With PBEsol, we obtain for Ga2BP3 (space group Imm2) a lowest Γ-point phonon frequency excluding acoustic modes (imaginary reported as negative) of 102.2 cm^-1.